First-principles data

Formula & Space group & Method & Formation energy from the elements [eV per atom] \\
\hline
SnSi5C6 & No. 156 & LDA & 0.00 \\